According to WC, orthorhombic K2 Pt3 Se4 (space group Fmmm) has a V/N of 26 Å3/atom.